Calculated properties

r2SCAN meta-GGA run on a-InGaZnO4 at a low density of 5.53 g/cm³, O atom (neighbours Zn at 1.98 Å (which has 4 O), Zn at 2.02 Å (4 O), In at 2.17 Å (5 O), In at 2.18 Å (6 O); 2.42 Å from the defect) at interstitial H (charge 0; as H on metal; nearest metals Zn at 1.8 Å, Zn at 1.8 Å, Zn at 3.4 Å, Zn at 3.4 Å and Ga at 3.5 Å) (remark: a learned potential made the glass; this form is never the stable one in HSE06) finished: ¹⁷O isotropic hyperfine coupling constant = -39.9 MHz, principal ¹⁷O hyperfine coupling constant of smallest magnitude = -25.7 MHz, oxygen-17 principal hyperfine parameter A of intermediate magnitude = -25.9 MHz, ¹⁷O hyperfine tensor eigenvalue of greatest magnitude = -68.2 MHz